InAlPAs in No. 25, +1.5% [001] uniaxial strain, lateral dimensions fixed by GW (G0W0@HSE06) => calculated band gap 1.81 eV
Nb2VWAl2 in No. 12 by HSE => calculated band gap 0.00 eV
ZnO in No. 156, +1.2% (0001) biaxial strain by GGA-PBEsol => energy relative to the unstrained cell 2.451 meV/atom, mean in-plane stress, positive in tension 2.774 GPa
Al2SeSTe in No. 9, same cell size and shape as Ga2SeSTe by GGA-PBEsol => lowest optical phonon at the zone centre (negative if imaginary) 48.34 cm⁻¹
CaN6 in No. 70 by HSE => formation energy -0.06 eV per atom [lab value: formation enthalpy = 3.5 kcal/mol, or 0.0217 eV/atom (298 K)]
CaSnTe2 in No. 123, -1.5% (001) biaxial strain by r2SCAN0 (remark: doubtful) => calculated band gap 1.14 eV
Cs4Sn3PbSb4 in P3m1 by HSE => volume 42.0 Å³ per atom
CrB-type VB, -1.2% (100) biaxial strain by HSE (remark: without LO-TO splitting) => highest zone-center phonon frequency 824 cm⁻¹
Li7O2Cl3 in No. 139 by r²SCAN => mean electron effective mass 0.59 electron masses
SnGeSi2O8 in Cmmm by GGA-PBEsol => formation energy -2.21 eV per atom
Au2In2BiSb in P-4m2, +1% biaxial strain in the (001) plane by SCAN+rVV10 => density of states within about 0.2 eV of the Fermi level 0.314 states/eV per atom, energy relative to the unstrained cell 2.160 meV/atom, mean in-plane stress, positive in tension 0.958 GPa
NbNi4Ga in C2/m, -1% biaxial strain in the (010) plane by r²SCAN => lowest optical phonon at the zone centre (negative if imaginary) 122.2 cm⁻¹
double perovskite Ba2ZnWO6 by GGA-PBEsol (remark: doubtful: two programs disagree under PBEsol) => static dielectric constant 33.1 [lab value: static permittivity = 28.1 (ceramic, at 8 GHz, sintered at 1340 C)]
Zn2InGa in No. 123 by r2SCAN+rVV10 => calculated band gap 0.00 eV
SrZnSi in No. 194, same cell size and shape as BaZnSi by GGA-PBEsol => resistivity from phonons at 300 K (in the basal plane) 54.72 μΩ cm, resistivity from phonons at 300 K (along c) 187.3 μΩ cm, electron-phonon coupling constant λ 0.434, electrons' mean free path at 300 K 5.278 nm
Ga4NP2Sb in No. 156 by MN12-L => density of states within about 0.2 eV of the Fermi level 0.102 states/eV per atom